1. Ru3YB2 (P6/mmm), wavelength: 633, thickness: 10: PBEsol smallest principal value of ħω_p 3.91 eV, average interband ε2 from 800 to 2500 nm 45.8
2. HgCaNa (Pnma), wavelength: 350, thickness: 10: PBEsol smallest principal value of ħω_p 3.79 eV, ratio of the second-largest to the largest principal plasma energy 0.91, reflectance R at λ = 350 nm 41 %, quasi-static Q_LSPR (−ε1/ε2) at 350 nm 0.68, lightness in CIE L*a*b* colour space 90, CIELAB a* 0.00
3. Rh2Nb3Li19Te5 (P4mm), wavelength: 633, thickness: 10: r2SCAN smallest principal value of ħω_p 0.00 eV, ratio of the second-largest to the largest principal plasma energy 1, reflectance R at λ = 633 nm 25 %, quasi-static Q_LSPR (−ε1/ε2) at 633 nm 0.00, lightness in CIE L*a*b* colour space 55, CIELAB a* 3
4. CuNaTe2 (P4/nmm): r²SCAN+rVV10 smallest principal value of ħω_p 0.92 eV, α_sol (flat surface) 42 %, quasi-static Q_LSPR (−ε1/ε2) at 633 nm 1.94, reflectance R at λ = 633 nm 63 %
5. Ba2N2Te (C2/m): r²SCAN+D3 smallest principal value of ħω_p 0.43 eV, α_sol (flat surface) 70 %
6. low-temperature covellite (CuS), wavelength: 633, thickness: 10: PBE smallest principal value of ħω_p 1.29 eV, transparency bandwidth above the lowest plasmon energy 0.25 eV, reflectance R at λ = 633 nm 20 %, quasi-static Q_LSPR (−ε1/ε2) at 633 nm 0.00, lightness in CIE L*a*b* colour space 59, CIELAB a* -12
7. ZrScP (Pnma), wavelength: 633, thickness: 10: PBEsol smallest principal value of ħω_p 1.86 eV, ratio of the second-largest to the largest principal plasma energy 0.94, reflectance R at λ = 633 nm 48 %, quasi-static Q_LSPR (−ε1/ε2) at 633 nm 0.00, lightness in CIE L*a*b* colour space 74, CIELAB a* 1
8. CuCaGe (P-6m2): r2SCAN smallest principal value of ħω_p 4.50 eV, α_sol (flat surface) 41 %, quasi-static Q_LSPR (−ε1/ε2) at 250 nm 0.23, reflectance R at λ = 250 nm 41 %, daylight transmittance at a film thickness of 10 nm 28 %
9. Rh8TiHf3Mg4 (Pm-3m), wavelength: 633, thickness: 10: PBEsol smallest principal value of ħω_p 2.89 eV, ratio of the second-largest to the largest principal plasma energy 1, reflectance R at λ = 633 nm 45 %, quasi-static Q_LSPR (−ε1/ε2) at 633 nm 0.24, lightness in CIE L*a*b* colour space 69, CIELAB a* -2
10. Nb2NaS4 (P2/m), wavelength: 633, thickness: 10: r2SCAN smallest principal value of ħω_p 1.18 eV, reflectance R at λ = 633 nm 49 %, quasi-static Q_LSPR (−ε1/ε2) at 633 nm 0.39, lightness in CIE L*a*b* colour space 66, CIELAB a* 9, b* value 31
11. Y3CSb (Cmcm), wavelength: 633, thickness: 10: r2SCAN smallest principal value of ħω_p 1.76 eV, reflectance R at λ = 633 nm 37 %, quasi-static Q_LSPR (−ε1/ε2) at 633 nm 0.00, lightness in CIE L*a*b* colour space 68, CIELAB a* -1, b* value 0.00
12. SnPd2Mg (Fm-3m), wavelength: 633, thickness: 10: PBEsol smallest principal value of ħω_p 7.38 eV, transparency bandwidth above the lowest plasmon energy 0.00 eV, reflectance R at λ = 633 nm 54 %, quasi-static Q_LSPR (−ε1/ε2) at 633 nm 1.06, lightness in CIE L*a*b* colour space 58, CIELAB a* 32
13. Li3Ge (Fm-3m): r2SCAN smallest principal value of ħω_p 5.97 eV, α_sol (flat surface) 30 %, quasi-static Q_LSPR (−ε1/ε2) at 250 nm 0.62, reflectance R at λ = 250 nm 50 %, daylight transmittance at a film thickness of 10 nm 90 %
14. Cu2KS2 (C2/m), wavelength: 633, thickness: 10: PBE smallest principal value of ħω_p 0.91 eV, transparency bandwidth above the lowest plasmon energy 0.00 eV, reflectance R at λ = 633 nm 12 %, quasi-static Q_LSPR (−ε1/ε2) at 633 nm 0.00, lightness in CIE L*a*b* colour space 43, CIELAB a* 0.00
15. Cd2Mg3Ba (P6/mmm), wavelength: 800, thickness: 10: PBEsol smallest principal value of ħω_p 4.41 eV, reflectance R at λ = 800 nm 70 %, quasi-static Q_LSPR (−ε1/ε2) at 800 nm 0.69, lightness in CIE L*a*b* colour space 86, CIELAB a* 2, b* value 0.00
16. In2Au2Li3Na (P-4m2), wavelength: 633, thickness: 10: PBEsol smallest principal value of ħω_p 6.40 eV, transparency bandwidth above the lowest plasmon energy 0.00 eV, reflectance R at λ = 633 nm 86 %, quasi-static Q_LSPR (−ε1/ε2) at 633 nm 3.51, lightness in CIE L*a*b* colour space 90, CIELAB a* -10
17. Au5Ca (P6/mmm), wavelength: 633, thickness: 10: PBEsol smallest principal value of ħω_p 5.03 eV, ratio of the second-largest to the largest principal plasma energy 0.66, reflectance R at λ = 633 nm 63 %, quasi-static Q_LSPR (−ε1/ε2) at 633 nm 0.66, lightness in CIE L*a*b* colour space 80, CIELAB a* 1
18. LiBi (P4/mmm): r²SCAN+rVV10 smallest principal value of ħω_p 5.76 eV, α_sol (flat surface) 16 %, quasi-static Q_LSPR (−ε1/ε2) at 555 nm 9.95, reflectance R at λ = 555 nm 66 %, daylight transmittance at a film thickness of 10 nm 61 %, ΔR between polarizations at 555 nm 92 points
19. Rh3Lu (Pm-3m): r²SCAN+rVV10 smallest principal value of ħω_p 5.93 eV, α_sol (flat surface) 27 %, quasi-static Q_LSPR (−ε1/ε2) at 633 nm 0.90, reflectance R at λ = 633 nm 75 %, daylight transmittance at a film thickness of 10 nm 19 %, ΔR between polarizations at 633 nm 0 points
20. WTaAs4 (Cm), wavelength: 633, thickness: 10: r2SCAN smallest principal value of ħω_p 2.68 eV, reflectance R at λ = 633 nm 45 %, quasi-static Q_LSPR (−ε1/ε2) at 633 nm 0.00, lightness in CIE L*a*b* colour space 74, CIELAB a* -1, b* value 0.00
21. Sr3N (P63/mcm): r2SCAN smallest principal value of ħω_p 2.66 eV, α_sol (flat surface) 51 %, quasi-static Q_LSPR (−ε1/ε2) at 633 nm 0.24, reflectance R at λ = 633 nm 28 %, daylight transmittance at a film thickness of 10 nm 77 %
22. HfNaS2 (R-3m): r2SCAN smallest principal value of ħω_p 1.40 eV, α_sol (flat surface) 57 %, quasi-static Q_LSPR (−ε1/ε2) at 633 nm 0.00, reflectance R at λ = 633 nm 23 %, daylight transmittance at a film thickness of 10 nm 94 %, ΔR between polarizations at 633 nm 7 points
23. Pt2MgLi3Ge2 (R3m), wavelength: 633, thickness: 10: PBEsol smallest principal value of ħω_p 6.70 eV, transparency bandwidth above the lowest plasmon energy 0.00 eV, reflectance R at λ = 633 nm 79 %, quasi-static Q_LSPR (−ε1/ε2) at 633 nm 2.54, lightness in CIE L*a*b* colour space 75, CIELAB a* 25
24. Sn6Cu8Li15 (R-3m): r2SCAN smallest principal value of ħω_p 3.91 eV, α_sol (flat surface) 33 %, quasi-static Q_LSPR (−ε1/ε2) at 633 nm 1.51, reflectance R at λ = 633 nm 72 %, daylight transmittance at a film thickness of 10 nm 62 %, ΔR between polarizations at 633 nm 8 points
25. In3MgLi2 (Pmma), wavelength: 190, thickness: 10: r2SCAN smallest principal value of ħω_p 4.52 eV, reflectance R at λ = 190 nm 77 %, quasi-static Q_LSPR (−ε1/ε2) at 190 nm 3.28, lightness in CIE L*a*b* colour space 91, CIELAB a* 1, b* value 0.00
26. Pd2Li2Sb (R-3m), wavelength: 633, thickness: 10: PBE smallest principal value of ħω_p 3.93 eV, reflectance R at λ = 633 nm 66 %, quasi-static Q_LSPR (−ε1/ε2) at 633 nm 1.00, lightness in CIE L*a*b* colour space 79, CIELAB a* 3, b* value 20
27. ZnLuSi (P-6m2), wavelength: 633, thickness: 10: PBEsol smallest principal value of ħω_p 4.50 eV, reflectance R at λ = 633 nm 53 %, quasi-static Q_LSPR (−ε1/ε2) at 633 nm 0.00, lightness in CIE L*a*b* colour space 75, CIELAB a* 0.00, b* value 7
28. ThSbTe2 (Cmcm), wavelength: 800, thickness: 10: PBEsol smallest principal value of ħω_p 0.58 eV, reflectance R at λ = 800 nm 50 %, quasi-static Q_LSPR (−ε1/ε2) at 800 nm 0.00, lightness in CIE L*a*b* colour space 74, CIELAB a* 0.00, b* value 4
29. PtMg5Y (P4/mmm), wavelength: 633, thickness: 10: PBEsol smallest principal value of ħω_p 3.81 eV, reflectance R at λ = 633 nm 51 %, quasi-static Q_LSPR (−ε1/ε2) at 633 nm 0.25, lightness in CIE L*a*b* colour space 77, CIELAB a* 1, b* value -3
30. Heusler InPd2Lu, wavelength: 633, thickness: 10: PBEsol smallest principal value of ħω_p 6.17 eV, reflectance R at λ = 633 nm 68 %, quasi-static Q_LSPR (−ε1/ε2) at 633 nm 1.30, lightness in CIE L*a*b* colour space 77, CIELAB a* 6, b* value 34
31. ScTe (P63/mmc), wavelength: 800, thickness: 10: r2SCAN smallest principal value of ħω_p 1.72 eV, transparency bandwidth above the lowest plasmon energy 0.00 eV, reflectance R at λ = 800 nm 63 %, quasi-static Q_LSPR (−ε1/ε2) at 800 nm 0.89, lightness in CIE L*a*b* colour space 54, CIELAB a* 20
32. NbTiCCl2 (P3m1), wavelength: 633, thickness: 10: r2SCAN smallest principal value of ħω_p 0.27 eV, reflectance R at λ = 633 nm 36 %, quasi-static Q_LSPR (−ε1/ε2) at 633 nm 0.00, lightness in CIE L*a*b* colour space 64, CIELAB a* 5, b* value 5